amorphous Ga-Zn oxide (Ga:Zn = 1:5), O atom (bonded to 1 Ga and 3 Zn; 3.67 Å from the defect) at an O vacancy (charge 0; the missing O was bonded to 1 Ga and 2 Zn; nearest metals Ga at 1.5 Å, Zn at 1.5 Å, Zn at 1.8 Å, Ga at 3.1 Å and Zn at 3.2 Å); r²SCAN (remark: not checked against measurements; a learned potential made the glass; with the core hole its sign may differ); initial-state O 1s core-level binding energy shift relative to the O average in the defect-free film: 0.27 eV; initial-state chemical shift of the O 1s XPS binding energy from the same atom's defect-free value: -0.05 eV
rearranged form of fluorinated α-Al2O3(1-102), with terminal F and bridging F, after replacing 1.6 O per nm² by 2 F each, reaction O(surface) + 2 HF(g) → 2 F(surface) + H2O(g), lateral cell area of 1.22 nm²; HSE06//r²SCAN+rVV10 (remark: not checked against measurements; a rebuilt layer, which a real surface needn't reach); mean reaction energy between zero coverage and this coverage: -1.60 eV; mean ΔE_rxn from 0.8 nm⁻² up to this coverage: -2.01 eV
hexagonal Ru (space group P6_3/mmc), Ar_i diffusion, along [001], the slowest diffusion direction; r²SCAN+rVV10 + harmonic transition-state theory on rescaled r²SCAN geometries and vibrations (remark: not checked against measurements; the small cell strains the interstitial, raising its energy; the small cell strains the saddle, raising its energy; most of the impurity would be trapped at vacancies, so a measured diffusivity would be lower); log₁₀ D (D in m²/s) at 100 °C: -20.4; log₁₀ D (D in m²/s) at 400 °C: -14.1; log₁₀ D (D in m²/s) at 800 °C: -11.2; activation energy for diffusion from the Arrhenius slope at 400 °C: 1.04 eV; log₁₀ of the diffusivity prefactor in m²/s at 400 °C: -6.3
MoCl5 adsorbed on single-layer WS2 without a substrate, molecular adsorption, coverage 0.72 nm⁻²; r²SCAN+rVV10 (remark: the gap nearly closes, so it's sensitive to the cell and method); energy cost of deforming the surface to its adsorbed geometry: 0.00 eV; E_def(adsorbate): 0.00 eV; interaction energy of the deformed adsorbate and surface: -0.50 eV; dispersion component of the adsorption energy from the nonlocal correlation functional: -0.36 eV; ΔZPE of adsorption: 0.01 eV; highest-frequency harmonic mode of the adsorbate: 440 cm-1
monoclinic HfO2 (space group P21/c), Al on Hf's site next to interstitial Cu, charge -1, spin 1/2, about C1 symmetry, nucleus: Cu with 2 O at 1.92 to 1.95 Å, 1 Al at 2.53 Å and 3 Hf at 2.60 to 2.84 Å, part of the defect and with the most spin; DD-PBE0 on HSE06 geometries (remark: transition-metal guests' couplings missed their lab check; this charge is never the stable one); ⁶³Cu isotropic hyperfine constant: 1794 MHz; dipolar ⁶³Cu hyperfine coupling A_dip (A∥ = A_iso + 2A_dip): 51.1 MHz
H loss from SiH3CH3* to give SiH2CH3* and H* on the Si-terminated (10-12) facet of NbSi2 already carrying 6.5 Br adatoms per nm², simulation cell of 1.53 nm² in the surface plane; RPBE//rev-vdW-DF2 (remark: the surface itself rearranges); transition-state energy relative to the separately adsorbed products: 0.69 eV; saddle-point energy with respect to the gaseous reactant: 1.40 eV
HfO2/Si(001) stack, O atom (bonded to 1 B at 1.36 Å and 1 Si at 1.70 Å with an angle of 135°; bonded to the added B; 0.2 Å into the Si from the interface) at a Si dangling bond (backed by two Si and one O) with B in place of the Si (charge 0; 0.9 Å into the Si from the interface) in a stack; HSE (remark: one small model of the interface); net charge on O from ground-state IAO population analysis: -0.63 e
amorphous gallium zinc oxide with an atomic Ga:Zn ratio of 1:2, O atom (neighbours Ga at 1.87 Å (which has 4 O), Zn at 1.97 Å (4 O), Zn at 2.03 Å (4 O), Zn at 2.43 Å (5 O); 2.29 Å from the defect) at an O vacancy (charge +2; the missing O was bonded to 1 Ga and 2 Zn; nearest metals Zn at 2.0 Å, Ga at 2.0 Å, Zn at 2.2 Å, Ga at 3.2 Å and Zn at 3.2 Å), 1 eV broadening, energies calibrated against the measured ZnO peak; LAK with a full core hole on r²SCAN geometries (remark: not checked against measurements; a learned potential made the glass; includes a lasting rearrangement of the glass); O K-edge σ_abs at peak 1 of 2: 0.98 Mb; X-ray absorption cross-section σ at the 2nd of 2 O K-edge peaks: 0.72 Mb